First-principles data

## tetragonal La2Pd3AgGa4 [P-4m2, tetragonal]
r2SCAN meta-GGA results
ε1 at 633 nm: -9.2
imaginary permittivity ε″ at 633 nm: 14

## tetragonal Cd6FeO8 [I4/mmm, tetragonal]
r2SCAN+U results
Fe-site Vzz: -0.30 ×10²¹ V/m²
(Vxx − Vyy)/Vzz at the Fe site: 0.00

## monoclinic Ra2Lu(BO3)2Cl [P2_1/m, monoclinic]
r2SCAN meta-GGA results
B–O nearest-neighbor distance: 1.36 Å
Lu–O nearest-neighbor distance: 2.21 Å
Ra–O nearest-neighbor distance: 2.72 Å
Ra–Cl nearest-neighbor distance: 3.19 Å

## CaPd7Ge2 [I4/mmm]
r2SCAN meta-GGA results
DOS at EF: 0.35 per eV per atom

## orthorhombic LaNi2AsN [Cmcm, orthorhombic]
r2SCAN meta-GGA results
L* value: 70
a* coordinate in CIELAB color space: 5
b* coordinate in CIELAB colour space: 3
C* value in CIELAB color space: 6

## rhombohedral VCo2Pd [R-3m, rhombohedral]
r2SCAN meta-GGA results
average volume per atom: 12.3 A^3/atom

## hexagonal Pr3TiSb5 [P6_3/mcm, hexagonal]
r2SCAN+rVV10 results
DOS at EF: 0.35 per eV per atom

## monoclinic Li3RhO4 [C2/m, monoclinic]
r2SCAN meta-GGA results
m*h,b: 0.97 m_0
mh* along a: 5.5 m_0
mh* (⊥ ab plane): 43 m_0

## rhombohedral CsMn4S8 [R-3m, rhombohedral]
r2SCAN+rVV10 results
PDOS(EF) of manganese 3d orbitals per eV per atom of Mn: 0.52
PDOS(EF) of sulfur 3p orbitals per eV per atom of S: 0.18

## trigonal SrMn(PO4)2 [P-3, trigonal]
r2SCAN+U results
average partial charge on strontium by Bader partitioning: 1.72 e
average partial charge on manganese by Bader partitioning: 2.14 e
average partial charge on phosphorus by Bader partitioning: 3.87 e
average partial charge on oxygen by Bader partitioning: -1.45 e

## monoclinic CaTiGeO5 [C2/c, monoclinic]
r2SCAN meta-GGA results
Ti 3d orbital occupancy per atom: 1.9
VBM-referenced center of mass of the occupied Ti 3d partial DOS: -2.96 eV
Ge 4s orbital occupancy per atom: 0.5
VBM-referenced center of mass of the occupied Ge 4s partial DOS: -6.83 eV
Ge 4p orbital occupancy per atom: 1.0
VBM-referenced center of mass of the occupied Ge 4p partial DOS: -4.01 eV

## trigonal CsLi2AcSb2 [P-3m1, trigonal]
r2SCAN+rVV10 results
ΔE(VB1–VB2): 0.00 eV

## Hg2ReF6 [P-31m]
r2SCAN+rVV10 results
largest on-site spin moment (sphere-integrated): 0.79 μ_B

## trigonal Ti2V4O9 [P-3c1, trigonal]
r2SCAN+U results
K0: 209 GPa

## orthorhombic Pd3PtSn [Pnma, orthorhombic]
r2SCAN meta-GGA results
ρλ figure of merit along the worst transport axis: 23.4 ×10⁻¹⁶ Ω m²

## Ce2HSe2F [P-6m2]
r2SCAN meta-GGA results
average partial charge on cerium by Bader partitioning: 1.93 e
average partial charge on hydrogen by Bader partitioning: -0.60 e
average partial charge on selenium by Bader partitioning: -1.22 e
average partial charge on fluorine by Bader partitioning: -0.82 e

## monoclinic C14H16ClNO2 [P2_1, monoclinic]
r2SCAN+rVV10 results
m*h,b: 6.7 m_0
mh* (2° from a): 10 m_0

## hexagonal Y3Rh2IrZn3 [P-62m, hexagonal]
r2SCAN meta-GGA results
remark: metallic, and in good metals electrons carry most of the heat
Pugh's ratio B/G: 2.94
speed of sound (longitudinal): 4.38 km/s
transverse sound velocity: 2.12 km/s
Debye velocity: 2.38 km/s
Debye temperature θD: 267 K
glass limit of κ_lat: 0.68 W/(m K)

## tetragonal RbCaBr2Cl [P4/mbm, tetragonal]
r2SCAN+rVV10 shifted to the HSE06 gap results
static refractive index n(0): 1.68
electronic part of the relative permittivity (εel): 2.84
589 nm refractive index: 1.71
long-wavelength refractive-index anisotropy: 0.011
optical anisotropy Δn (589 nm): 0.013
Abbe no.: 38

## orthorhombic ZrAlGe [Cmcm, orthorhombic]
r2SCAN meta-GGA results
ΔHf: -0.56 eV/atom

## hexagonal RhIrZn4Ge2 [P-6m2, hexagonal]
r2SCAN meta-GGA results
L* value: 74
a* coordinate in CIELAB color space: 0.00
b* coordinate in CIELAB colour space: -5
C* value in CIELAB color space: 5

## triclinic MgGe4V8O16F8 [P1, triclinic]
r2SCAN+U results
mh* along a: 30 m_0

## CaScPu2O8 [P2]
r2SCAN+U results
average partial charge on calcium by Bader partitioning: 1.62 e
average partial charge on scandium by Bader partitioning: 2.16 e
average partial charge on plutonium by Bader partitioning: 2.66 e
average partial charge on oxygen by Bader partitioning: -1.14 e

## monoclinic CaZn2(O2)(PO4)2 [C2/c, monoclinic]
r2SCAN meta-GGA results
Zn quadrupolar coupling magnitude: 9.77 MHz
Zn NQR frequency ν_NQR (highest line): 2.76 MHz
P-site Vzz: -2.11 ×10²¹ V/m²
(Vxx − Vyy)/Vzz at the P site: 0.93

## hexagonal Pt3TeO8 [P6_3mc, hexagonal]
r2SCAN meta-GGA results
Pugh's ratio B/G: 2.90
speed of sound (longitudinal): 3.72 km/s
transverse sound velocity: 1.81 km/s
Debye velocity: 2.03 km/s
Debye temperature θD: 259 K
glass limit of κ_lat: 0.75 W/(m K)

## Sr2Pd12Cu5 [R-3m]
r2SCAN meta-GGA results
DOS at EF: 0.65 per eV per atom

## monoclinic YCrF7 [P2_1/c, monoclinic]
r2SCAN+U results
Y 4d orbital occupancy per atom: 0.9
VBM-referenced center of mass of the occupied Y 4d partial DOS: -3.54 eV
Cr 3d orbital occupancy per atom: 3.6
VBM-referenced center of mass of the occupied Cr 3d partial DOS: -3.34 eV
F 2p orbital occupancy per atom: 5.5
VBM-referenced center of mass of the occupied F 2p partial DOS: -2.90 eV

## tetragonal Pt2RhSb [P4/mmm, tetragonal]
r2SCAN meta-GGA results
L* value: 83
a* coordinate in CIELAB color space: -1
b* coordinate in CIELAB colour space: 2
C* value in CIELAB color space: 2

## orthorhombic CuCoF7 [Imma, orthorhombic]
r2SCAN+U results
Co quadrupolar coupling magnitude: 182 MHz
Co NQR frequency ν_NQR (highest line): 38.8 MHz

## rhombohedral Ba3CdPtO6 [R-3c, rhombohedral]
r2SCAN meta-GGA results
Pt–O nearest-neighbor distance: 2.05 Å
Cd–O nearest-neighbor distance: 2.36 Å
Ba–O nearest-neighbor distance: 2.68 Å

## NbV3Ru2 [Cmmm]
r2SCAN meta-GGA results
Ru quadrupolar coupling magnitude: 47.1 MHz
Ru NQR frequency ν_NQR (highest line): 14.0 MHz

## orthorhombic Ca2Ga2Sn2O9 [Pbcn, orthorhombic]
r2SCAN meta-GGA results
calculated direct gap Eg^dir: 3.18 eV
calculated band gap with SOC: 3.18 eV